DFT results

Crystal  Symmetry  Theory  Density of states at the Fermi energy [per eV per atom]
Ca3MgRh  C2/m  r2SCAN  0.56
PdCu2Zn2  Immm  r2SCAN  0.34
MnNi4Zn5  P4/mmm  r2SCAN  0.38
Sc6As2P3S  C2/m  r2SCAN  0.17
Zr2Ag2Zn15  R-3m  r2SCAN  0.27
Mg4NiRh5  P4/mmm  r2SCAN  0.53
Ba2Ag3In4Ge  P-4m2  r2SCAN  0.54
ScPtSi2  Pnma  r2SCAN  0.37
CaYMgAl  F-43m  r2SCAN  0.41
Sc3IrGaAl2Ge2  Amm2  r2SCAN  0.27
CaAgGa2  Pnma  r2SCAN  0.34
MnAu8In2  Immm  r2SCAN  0.34
Ta5W  C2/m  r2SCAN  1.03
Sc2MgZn5  Amm2  r2SCAN  0.46
SrAgZn2  R3m  r2SCAN  0.49
LaNiSb  P-6m2  r2SCAN  0.55
Y3ScAl8  R3m  r2SCAN  0.57
Ca19Ag8N7  Fm-3m  r2SCAN  0.55
Fe2CoPt8  C2/m  r2SCAN  0.71
Ni7Pt3  Pmm2  r2SCAN  1.07
CsCuUTe4  P2_1/m  r2SCAN+rVV10  0.16
Hf3NiPd3As4  Pm  r2SCAN  0.078
LaCu7Zn5  Imm2  r2SCAN  0.38
K2MnU2Se6  C2/m  r2SCAN+rVV10  0.23
Ni3CoSe6  R3  r2SCAN  0.50
V3Rh2Pt  Imma  r2SCAN  0.79
Ba4AuI2Br  P2/m  r2SCAN+rVV10  0.53
CaPdP  Pmc2_1  r2SCAN  0.036
Gd2HgPb3  Cmmm  r2SCAN  0.48
MgPtAuIn  F-43m  r2SCAN  0.28
Sc4CTe2S  P2/m  r2SCAN  0.39
Sc3MgRu4  R-3m  r2SCAN  0.86